Al5Ni2Mn (space group No. 139); r2SCAN meta-GGA; main component Vzz of the EFG tensor at Mn -0.95 ×10²¹ V/m²; Mn-site field-gradient asymmetry parameter 0.00; size of the Mn NMR quadrupolar coupling CQ 7.62 MHz; maximum manganese nuclear quadrupole resonance (NQR) frequency 2.29 MHz; main component Vzz of the EFG tensor at Ni 0.36 ×10²¹ V/m²; Ni-site field-gradient asymmetry parameter 0.00
Mn4GaAl3 (space group Pmmm); r2SCAN meta-GGA; main component Vzz of the EFG tensor at Ga -2.49 ×10²¹ V/m²; Ga-site field-gradient asymmetry parameter 0.01; size of the Ga NMR quadrupolar coupling CQ 10.3 MHz; maximum gallium nuclear quadrupole resonance (NQR) frequency 5.14 MHz
InZrY2 (space group No. 123); r2SCAN meta-GGA; main component Vzz of the EFG tensor at Y -2.19 ×10²¹ V/m²; Y-site field-gradient asymmetry parameter 0.00; main component Vzz of the EFG tensor at Zr 4.63 ×10²¹ V/m²; Zr-site field-gradient asymmetry parameter 0.00; size of the Zr NMR quadrupolar coupling CQ 19.7 MHz; maximum zirconium nuclear quadrupole resonance (NQR) frequency 5.91 MHz
K2PbRh2O6 (space group C2/m); r2SCAN meta-GGA; main component Vzz of the EFG tensor at Rh -2.38 ×10²¹ V/m²; Rh-site field-gradient asymmetry parameter 0.02
V3Sc2Na3O12 garnet; r2SCAN meta-GGA; main component Vzz of the EFG tensor at Na -0.42 ×10²¹ V/m²; Na-site field-gradient asymmetry parameter 0.13; size of the Na NMR quadrupolar coupling CQ 1.07 MHz; maximum sodium nuclear quadrupole resonance (NQR) frequency 0.534 MHz; main component Vzz of the EFG tensor at Sc 1.49 ×10²¹ V/m²; Sc-site field-gradient asymmetry parameter 0.00
Mg8Pd2Al (space group C2/m); r2SCAN meta-GGA; main component Vzz of the EFG tensor at Pd -1.20 ×10²¹ V/m²; Pd-site field-gradient asymmetry parameter 0.33; size of the Pd NMR quadrupolar coupling CQ 19.1 MHz; maximum palladium nuclear quadrupole resonance (NQR) frequency 5.61 MHz; main component Vzz of the EFG tensor at Al 0.97 ×10²¹ V/m²; Al-site field-gradient asymmetry parameter 0.00
Bi4Mg2Sr3Li2 (space group No. 164); r2SCAN+rVV10; main component Vzz of the EFG tensor at Li 0.21 ×10²¹ V/m²; Li-site field-gradient asymmetry parameter 0.00; size of the Li NMR quadrupolar coupling CQ 0.205 MHz; maximum lithium nuclear quadrupole resonance (NQR) frequency 0.102 MHz; main component Vzz of the EFG tensor at Mg -0.053 ×10²¹ V/m²; Mg-site field-gradient asymmetry parameter 0.00
NbSrO3 (space group No. 63); r2SCAN meta-GGA; main component Vzz of the EFG tensor at Sr -6.81 ×10²¹ V/m²; Sr-site field-gradient asymmetry parameter 0.10; size of the Sr NMR quadrupolar coupling CQ 50.2 MHz; maximum strontium nuclear quadrupole resonance (NQR) frequency 8.36 MHz; main component Vzz of the EFG tensor at Nb -5.32 ×10²¹ V/m²; Nb-site field-gradient asymmetry parameter 0.83